Simulation summary

At the rev-vdW-DF2 level, the neutral Cd vacancy (V_Cd) in tetragonal BeCdSe2 (space group P-4m2) (32-atom cell, chemical potentials of the pure elements) (remark: doubtful: it includes the strain energy of another functional's geometry) shows a formation enthalpy of 2.42 eV.
According to BEEF-vdW, rhombohedral Sc4RuZnGa2 (space group R-3m) has an electronic DOS in a window of about ±0.2 eV centered on the Fermi energy of 0.501 states/eV per atom.
According to r2SCAN meta-GGA, Sc6O5 (space group C2/m) has a ρ of 4.368 g/cc, a mean distance to the closest neighbouring atom of 2.204 Å, a lattice parameter along the a axis of 5.471 Å, a cell length b of 9.444 Å, a c-axis length of 5.463 Å and a β (conventional cell) of 109.6 deg.
According to HSEsol, a (100)-oriented tetragonal BaMg2Si2 surface (space group I4/mmm) (6.9 Å thick film) has a calculated band gap of 0.00 eV.
According to r2SCAN meta-GGA, a two-dimensional (2D) nanosheet of monoclinic Hf3Se4Te2 (space group C2/m) (layer count 1) has an electron affinity χ of 4.83 eV.
According to HSE06 hybrid DFT, the (10-10) surface of IrCo (space group P-3m1) (4.6 Å film) (remark: doubtful: it includes the strain energy of another functional's geometry) has a surface energy γ of 2.29 J/m².
According to HSE06 hybrid DFT, the neutral O vacancy (V_O) (next to 2 Mg and 2 Ti) in triclinic MgTiO3 (space group P-1) (calculated in a cell of 30 atoms) has a calculated width of the largest electronic gap close to E_F of 3.285 eV and a calculated HOMO-LUMO energy gap ΔE_HL of 2.035 eV. In the lab, undoped MgTiO3 (R-3) shows a band gap of 3.7 eV (298 K).
At the mBEEF level, a (100)-oriented orthorhombic BaYNO surface (space group Pca21) (10.7 Å thick film) shows an E_vac − E_VBM of 2.85 eV.